Calculated properties

Compound & Space group & Method & Result & observed \\
\hline
Sr3EuSn12O16 & P-6, hexagonal & r²SCANh & density 6.02 g/cm³; energy above competing phases 102 meV/atom & - \\
Ba2Ca(BO3)2 & C2/m & r2SCAN meta-GGA & density 4.70 g/cm³; energy above competing phases -30 meV/atom; cohesive energy 6.33 eV/atom & - \\
CsSc3HfGeN3 & Cmcm, orthorhombic & r2SCAN meta-GGA & density 5.63 g/cm³; energy above competing phases 147 meV/atom; cohesive energy 5.65 eV/atom; states at Fermi level 0.25 per eV per atom & - \\
pyrite-type copper disulfide & - & r2SCAN meta-GGA & density 4.38 g/cm³; energy above competing phases 11 meV/atom; cohesive energy 3.44 eV/atom; states at Fermi level 0.48 per eV per atom & density 4.24 g/cm³ (pyrite type) \\
CdSn4S8 & F-43m & r²SCAN+U & density 4.44 g/cm³; energy above competing phases 90 meV/atom; states at Fermi level 0.46 per eV per atom & - \\
LiGe2(AsO4)3 & R-3c, rhombohedral & r²SCAN+rVV10 & density 4.24 g/cm³; energy above competing phases 43 meV/atom; cohesive energy 4.53 eV/atom & - \\
Cs8Hf2Zr2Ti11GeO35Te & P1 & r2SCAN meta-GGA & density 4.41 g/cm³; energy above competing phases 39 meV/atom; cohesive energy 6.14 eV/atom & - \\
ZrAsP & P4/nmm, tetragonal & r2SCAN meta-GGA & density 6.10 g/cm³; energy above competing phases 42 meV/atom; cohesive energy 4.98 eV/atom; states at Fermi level 0.35 per eV per atom & - \\
KTaSeS & P63mc & r²SCAN+rVV10 & density 6.57 g/cm³; energy above competing phases 66 meV/atom; cohesive energy 4.98 eV/atom & - \\
SnV11S16 & P2/m, monoclinic & r2SCAN meta-GGA & density 4.05 g/cm³; energy above competing phases 20 meV/atom; cohesive energy 4.86 eV/atom & - \\
YIF2 & P-3m1, trigonal & r²SCAN+rVV10 & density 5.05 g/cm³; energy above competing phases 128 meV/atom; cohesive energy 5.33 eV/atom & - \\
B1 cerium monotelluride & - & r2SCAN meta-GGA & density 6.64 g/cm³; cohesive energy 4.84 eV/atom & - \\